[RPBE//rev-vdW-DF2] the reaction Rh(C2H4)2(Cp)* + O* → Rh(cyclo[CCHCHCHCH])(C2H4)2* + OH* on Rh(111): activation barrier from the separately adsorbed reactants = 1.25 eV